First-principles data

In2PAs (space group R-3m)
functional: vdW-DF
electronic DOS in a window of about ±0.2 eV centered on the Fermi energy: 0.636 states/eV per atom
mean carrier speed at the Fermi energy: 6.197 10⁵ m/s

TaTiC2 (space group No. 187)
functional: r²SCAN+SOC
electronic DOS in a window of about ±0.2 eV centered on the Fermi energy: 0.273 states/eV per atom
mean carrier speed at the Fermi energy: 6.273 10⁵ m/s

TaCoNiAl (space group No. 99)
functional: DFT-PBE
electronic DOS in a window of about ±0.2 eV centered on the Fermi energy: 0.643 states/eV per atom
mean carrier speed at the Fermi energy: 3.669 10⁵ m/s

Sc2PC2 (space group No. 139)
functional: DFT-r2SCAN
electronic DOS in a window of about ±0.2 eV centered on the Fermi energy: 0.281 states/eV per atom
orientationally averaged unscreened plasma frequency: 4.556 eV
intraband plasma frequency ωp (E ∥ ab): 4.028 eV
bare c-axis plasma frequency ωp,c: 5.462 eV
⟨ρλ⟩ (orientational average): 15.74 10⁻¹⁶ Ω m²
ρ0λ within the basal plane: 17.92 10⁻¹⁶ Ω m²

Nb2C (niobium hemicarbide) (space group No. 164), 6 GPa
functional: DFT-r2SCAN
electronic DOS in a window of about ±0.2 eV centered on the Fermi energy: 0.344 states/eV per atom
mean carrier speed at the Fermi energy: 3.466 10⁵ m/s
orientationally averaged unscreened plasma frequency: 3.220 eV
intraband plasma frequency ωp (E ∥ ab): 3.125 eV
bare c-axis plasma frequency ωp,c: 3.403 eV
⟨ρλ⟩ (orientational average): 24.44 10⁻¹⁶ Ω m²

SiC (space group P-6m2)
functional: DFT-r2SCAN
electronic DOS in a window of about ±0.2 eV centered on the Fermi energy: 0.262 states/eV per atom
mean carrier speed at the Fermi energy: 11.40 10⁵ m/s
energy difference ΔE with respect to the zincblende phase: 1480 meV per atom

Nb2B (space group No. 164)
functional: BLYP
electronic DOS in a window of about ±0.2 eV centered on the Fermi energy: 0.727 states/eV per atom

rhombohedral Sb (space group R-3m)
functional: DFT-PBE
remark: doubtful
electronic DOS in a window of about ±0.2 eV centered on the Fermi energy: 0.082 states/eV per atom